Computed values

In2GaPAs2 [Pm], Ge_As defect (site 4 of 4), 1 in 8 | DFT-PBEsol | calculated HOMO-LUMO gap: 0.000 eV
Sr2Au3Zn4Sn [P-4m2] | DFT-PBEsol | density of states N(E) averaged over approximately E_F ± 0.4 eV: 0.430 states/eV per atom
TaS2, As substituting for S in a sheet, 1 in 24 | DFT-HSE06 (remark: doubtful: the cells may differ in a second way, such as a distortion that only some of them made, so their differences needn't come from the stated change) | density of states N(E) averaged over approximately E_F ± 0.4 eV: 0.234 states/eV per atom
Pd2TeSe6 [P-31m] | r2SCAN+D3(BJ)-ATM | density of states N(E) averaged over approximately E_F ± 0.2 eV: 0.432 states/eV per atom
Pb4SnS3Se2 [Cm], (010) surface, 4.2 Å film | DFT-HSE06 | average nearest-neighbor distance ⟨d_NN⟩: 2.695 Å | geometric slab thickness excluding atomic radii: 2.417 Å | shortest interatomic contact: 2.600 Å
Zn3SSeTe [Imm2] | rVV10 (remark: doubtful: it includes the strain energy of another functional's geometry) | formation energy: -0.63 eV per atom
LaCoC [P21/c], (010) surface plane, 12.5 Å film | HSE12s+SOC | calculated VBM–CBM gap: 0.00 eV
ordered Cd0.5Hg0.5Se0.25Te0.75 [Pm], Ag_Cd defect (next to 1 Se and 3 Te), 1 in 8 | DFT-r2SCAN | calculated HOMO-LUMO gap: 0.000 eV